First-principles data

Compound & Symmetry & System & Theory & Remark & Result \\
\hline
Sr2MnTe2F2 & No. 115 & neutral missing strontium atom, supercell size: 28 atoms & r2SCAN meta-GGA & - & theoretical widest gap near the Fermi level 1.777 eV; theoretical gap between filled and empty levels 0.000 eV \\
MgZnSe2 & P3m1 & - & r2SCAN meta-GGA & - & formation energy -1.14 eV/atom \\
Ta4Al2CN (11-20) surface & No. 164 & 6.0 Å thick layer & DFT-LDA & - & density of states within about 0.2 eV of the Fermi level 0.649 states/eV per atom \\
Hf2ZrAgN & No. 10 & nitrogen-site carbon, site fraction 1/6 & TM & doubtful: it includes the strain energy of another functional's geometry & substitution energy 1.84 eV \\